Calculated properties

* Pb3SnO (space group Pm-3m): r²SCAN density 9.761 g/cm³, mean distance to the nearest neighbour 2.733 Å, lattice constant a 5.048 Å, mean distance from Pb to its 2 nearest neighbours 2.524 Å
* Hf2PtS2TeSe3 (space group Cm): r2SCAN+D3(BJ) density 7.500 g/cm³, mean distance to the nearest neighbour 2.538 Å, lattice constant a 14.18 Å, lattice constant b 3.719 Å, lattice constant c 8.647 Å, β of the conventional cell 107.8 °
* Cs2PtF4BrCl (space group I4mm): HSE06 density 4.806 g/cm³, mean distance to the nearest neighbour 2.351 Å, lattice constant a 7.219 Å, lattice constant c 8.647 Å, mean distance from Cl to its nearest neighbour 2.313 Å, mean distance from Br to its nearest neighbour 2.443 Å
* ordered Hf0.75Ti0.25TaCr (space group P2/m): r²SCAN density 12.62 g/cm³, mean distance to the nearest neighbour 2.654 Å, lattice constant a 5.596 Å, lattice constant b 4.970 Å, lattice constant c 7.167 Å, β of the conventional cell 90.21 °
* Ru6CuIr2Co6 (space group Cm): PBEsol (remark: not the ground state) density 12.75 g/cm³, mean distance to the nearest neighbour 2.524 Å, lattice constant a 4.499 Å, lattice constant b 7.789 Å, lattice constant c 10.57 Å, β of the conventional cell 98.13 °
* Zr3SeS (space group Cmcm): r²SCAN density 6.072 g/cm³, mean distance to the nearest neighbour 2.670 Å, lattice constant a 5.077 Å, lattice constant b 16.32 Å, lattice constant c 5.078 Å, mean distance from Se to its 5 nearest neighbours 2.748 Å
* MgIn2CuAl3Ge2 (space group Amm2): r²SCAN density 5.406 g/cm³, mean distance to the nearest neighbour 2.646 Å, lattice constant a 4.097 Å, lattice constant b 11.69 Å, lattice constant c 6.973 Å, mean distance from Mg to its 11 nearest neighbours 3.031 Å
* RhAg6Au2 (space group Immm): r²SCAN density 12.47 g/cm³, mean distance to the nearest neighbour 2.810 Å, lattice constant a 4.152 Å, lattice constant b 8.521 Å, lattice constant c 8.614 Å, mean distance from Au to its 12 nearest neighbours 2.893 Å
* LaYCu2Hf4N8 (space group Amm2): HSE06 density 9.945 g/cm³, mean distance to the nearest neighbour 2.097 Å, lattice constant a 11.15 Å, lattice constant b 3.268 Å, lattice constant c 10.82 Å, mean distance from La to its 2 nearest neighbours 2.381 Å
* NaSr4Ta3O12 (space group Im-3m): HSE06 density 6.864 g/cm³, mean distance to the nearest neighbour 2.141 Å, lattice constant a 8.124 Å, mean distance from Sr to its 12 nearest neighbours 2.874 Å
* TaNbO5 (space group Pmc2_1): r²SCAN density 4.869 g/cm³, mean distance to the nearest neighbour 1.855 Å, lattice constant a 3.559 Å, lattice constant b 5.619 Å, lattice constant c 12.07 Å, mean distance from Ta to its 5 nearest neighbours 1.928 Å
* La4Ni3PtSn2 (space group Cm): r²SCAN density 8.207 g/cm³, mean distance to the nearest neighbour 2.756 Å, lattice constant a 8.456 Å, lattice constant b 7.753 Å, lattice constant c 7.491 Å, β of the conventional cell 106.4 °